Simulation summary

PBEsol run on Ag2SbTe [P-6m2] (remark: doubtful) finished: mean Fermi velocity ⟨vF⟩ = 8.024 10⁵ m/s
r2SCAN+SOC run on Ba₂CaAl [P4/mmm], on the lattice of Sr2CaAl (remark: doubtful) finished: mean Fermi velocity ⟨vF⟩ = 3.242 10⁵ m/s
optB88-vdW run on Au₃Zn [Cmmm], on the lattice of Au3Ag (remark: doubtful) finished: mean Fermi velocity ⟨vF⟩ = 10.46 10⁵ m/s
LDA run on AuPd2Zn [P4/mmm] (remark: doubtful) finished: mean Fermi velocity ⟨vF⟩ = 4.741 10⁵ m/s
HSE06 run on WTi [Fd-3m] (remark: doubtful) finished: mean Fermi velocity ⟨vF⟩ = 5.233 10⁵ m/s
vdW-DF2 run on ZrIr2Zn [P4/mmm] (remark: doubtful) finished: mean Fermi velocity ⟨vF⟩ = 5.394 10⁵ m/s
HSE06 run on GaAs (gallium arsenide) [P6₃/mmc] (remark: doubtful) finished: mean Fermi velocity ⟨vF⟩ = 9.757 10⁵ m/s
r2SCAN run on Heusler YAu2In [Fm-3m] (remark: doubtful) finished: mean Fermi velocity ⟨vF⟩ = 8.757 10⁵ m/s
r2SCAN+SOC run on K₂SrIn [P4/mmm] (remark: doubtful) finished: mean Fermi velocity ⟨vF⟩ = 2.812 10⁵ m/s
WC run on LaIrZn [P-6m2] (remark: doubtful) finished: mean Fermi velocity ⟨vF⟩ = 3.536 10⁵ m/s
HSE06 run on ordered Sr₀.₅Ca₀.₅Ag [P4/mmm] (remark: doubtful: the k-mesh, or the interpolation on it, may be too coarse) finished: mean Fermi velocity ⟨vF⟩ = 5.533 10⁵ m/s
HSE06 run on CaCu2Sn [R-3m], on the lattice of CaPd2Sn (remark: doubtful) finished: mean Fermi velocity ⟨vF⟩ = 9.641 10⁵ m/s